At the r²SCAN level, Zr2MnCu (Immm) shows a calculated electronic band gap of 0.00 eV. According to HSE06, trigonal Mg2PbCl6 (#162) has a calculated electronic band gap of 5.23 eV. At the DD-r²SCANH level, trigonal ScAl6GaAs8 (#156) shows a calculated electronic band gap of 1.72 eV. According to r²SCAN, tetragonal W2NbAl5 (#139) has a calculated electronic band gap of 0.00 eV. At the PBEsol+SOC level, cubic Mn3Ge (#223) (on the lattice of Mo3Ge) shows a calculated electronic band gap of 0.00 eV. When unstrained Mn3Ge (phase not stated) is measured, the band gap is 0 eV (a metal, no gap). At the HSE06 level, TaPd2Ni (I4/mmm) shows a calculated electronic band gap of 0.00 eV. At the HSEsol level, Si6C5Sn (P3m1) shows a calculated electronic band gap of 0.00 eV. According to r²SCAN, HgSe (P3221) (+1.6% uniaxial strain along [1-100]) has a calculated electronic band gap of 1.29 eV. When unstrained HgSe (F-43m) is measured, the band gap is 0.0 eV (zero-gap material).